First-principles data

When Ga_{Sn} in Heusler DyPd₂Sn (1 in 8) is calculated with PBEsol (remark: doubtful: the run may have ended in a false, metastable or unconverged electronic or spin state), the substitution energy E_sub is 0.42 eV.
We ran TM on a neutral Ga vacancy (site 5 of 8) in a sheet of Ga4Te2SeS (32-atom cell) and found that its net spin magnetic moment per cell is 1 Bohr magnetons and its largest local spin magnetic moment μ_spin is 0.233 Bohr magnetons.